- BiSrBaF (P4/nmm): PBEsol+D3 C13 22.81 GPa, C33 49.62 GPa, C44 13.43 GPa, ν (Hill average) 0.307, polycrystalline longitudinal sound velocity 2.876 km/s, polycrystalline transverse sound velocity 1.516 km/s
- BeZn3STe3 (R3m): PBEsol C13 32.39 GPa, C33 112.7 GPa, C44 25.45 GPa, ν (Hill average) 0.283, polycrystalline longitudinal sound velocity 4.242 km/s, polycrystalline transverse sound velocity 2.334 km/s
- ordered Mg0.5Zn0.5Lu (P4/mmm): PBEsol C13 49.33 GPa, C33 56.68 GPa, C44 54.57 GPa, orientationally averaged unscreened plasma frequency 3.554 eV, ωp (basal plane) 3.227 eV, c-axis Drude plasma frequency 4.131 eV
- InNi5 (P-62m): PBEsol C13 130.6 GPa, C33 330.9 GPa, C44 63.17 GPa, maximum local spin moment 0.366 μ_B, ν (Hill average) 0.344, polycrystalline longitudinal sound velocity 5.310 km/s
- HfTiMnNi (P4mm): PBEsol C13 136.4 GPa, C33 254.3 GPa, C44 54.67 GPa, ν (Hill average) 0.351, polycrystalline longitudinal sound velocity 5.058 km/s, polycrystalline transverse sound velocity 2.423 km/s
- Ag2SrSe2 (P-3m1): r2SCAN C13 36.64 GPa, C33 82.07 GPa, C44 13.86 GPa, ν (Hill average) 0.342, polycrystalline longitudinal sound velocity 3.552 km/s, polycrystalline transverse sound velocity 1.739 km/s
- ordered Hf0.5Ti1.5Zn (P-3m1): PBEsol C13 68.24 GPa, C33 191.9 GPa, C44 54.03 GPa, maximum local spin moment 0.405 μ_B, ν (Hill average) 0.321, polycrystalline longitudinal sound velocity 4.857 km/s
- LaYPd2 (P4/mmm): PBEsol C13 69.01 GPa, C33 130.8 GPa, C44 17.42 GPa, orientationally averaged unscreened plasma frequency 5.519 eV, ωp (basal plane) 5.662 eV, c-axis Drude plasma frequency 5.222 eV
- CaSr2O3 (P-3m1): r2SCAN C13 59.45 GPa, C33 185.3 GPa, C44 69.55 GPa, ν (Hill average) 0.234, polycrystalline longitudinal sound velocity 6.425 km/s, polycrystalline transverse sound velocity 3.788 km/s
- AlNaS2 (R3m): PBEsol C13 21.76 GPa, C33 120.3 GPa, C44 19.69 GPa, ν (Hill average) 0.269, polycrystalline longitudinal sound velocity 6.400 km/s, polycrystalline transverse sound velocity 3.598 km/s
- LaGe2TaO8 (I-4): PBEsol C13 135.4 GPa, C33 247.2 GPa, C44 43.69 GPa, ν (Hill average) 0.351, polycrystalline longitudinal sound velocity 6.189 km/s, polycrystalline transverse sound velocity 2.962 km/s
- Zn5S2SeTe2 (I-4m2): PBEsol C13 50.39 GPa, C33 82.86 GPa, C44 36.91 GPa, ν (Hill average) 0.305, polycrystalline longitudinal sound velocity 4.380 km/s, polycrystalline transverse sound velocity 2.319 km/s
- Cs2CaCdSb2 (P-4m2): N12 C13 9.21 GPa, C33 19.08 GPa, C44 6.76 GPa, ν (Hill average) 0.238, polycrystalline longitudinal sound velocity 2.478 km/s, polycrystalline transverse sound velocity 1.452 km/s
- MgLiP (R-3m): PBEsol C13 21.36 GPa, C33 97.11 GPa, C44 36.72 GPa, ν (Hill average) 0.198, polycrystalline longitudinal sound velocity 7.331 km/s, polycrystalline transverse sound velocity 4.497 km/s
- LiCsSe (P4/nmm): LDA C13 17.67 GPa, C33 37.77 GPa, C44 11.21 GPa, ν (Hill average) 0.254, polycrystalline longitudinal sound velocity 3.134 km/s, polycrystalline transverse sound velocity 1.800 km/s
- IrLa2Ca (R3m): PBEsol C13 15.83 GPa, C33 29.51 GPa, C44 10.16 GPa, ν (Hill average) 0.306, polycrystalline longitudinal sound velocity 2.638 km/s, polycrystalline transverse sound velocity 1.395 km/s
- SrMgO2 (P4/mmm): PBEsol C13 58.61 GPa, C33 223.7 GPa, C44 73.00 GPa, ν (Hill average) 0.230, polycrystalline longitudinal sound velocity 6.964 km/s, polycrystalline transverse sound velocity 4.123 km/s
- Mg2YN (R-3m): HSE06 C13 19.20 GPa, C33 85.29 GPa, C44 13.19 GPa, ν (Hill average) 0.315, polycrystalline longitudinal sound velocity 5.183 km/s, polycrystalline transverse sound velocity 2.691 km/s
- InZnAuBa (R3m): PBEsol C13 28.34 GPa, C33 62.92 GPa, C44 13.27 GPa, orientationally averaged unscreened plasma frequency 4.362 eV, ωp (basal plane) 4.909 eV, c-axis Drude plasma frequency 2.983 eV
- InZnTi2 (P4/mmm): PBEsol C13 100.4 GPa, C33 153.3 GPa, C44 102.3 GPa, ν (Hill average) 0.299, polycrystalline longitudinal sound velocity 5.198 km/s, polycrystalline transverse sound velocity 2.783 km/s
- Mg5CaP4 (P-3m1): SG4 C13 33.49 GPa, C33 101.6 GPa, C44 41.32 GPa, ν (Hill average) 0.256, polycrystalline longitudinal sound velocity 6.892 km/s, polycrystalline transverse sound velocity 3.946 km/s
- SnTlScBr6 (P312): PBEsol C13 11.66 GPa, C33 13.53 GPa, C44 7.04 GPa, ν (Hill average) 0.362, polycrystalline longitudinal sound velocity 2.230 km/s, polycrystalline transverse sound velocity 1.036 km/s
- Rb2TeCl4I2 (I4/m): PBEsol C13 6.75 GPa, C33 14.68 GPa, C44 4.86 GPa, ν (Hill average) 0.289, polycrystalline longitudinal sound velocity 1.975 km/s, polycrystalline transverse sound velocity 1.076 km/s
- CuScSSe (P3m1): PBEsol C13 61.69 GPa, C33 131.2 GPa, C44 25.45 GPa, ν (Hill average) 0.341, polycrystalline longitudinal sound velocity 5.202 km/s, polycrystalline transverse sound velocity 2.558 km/s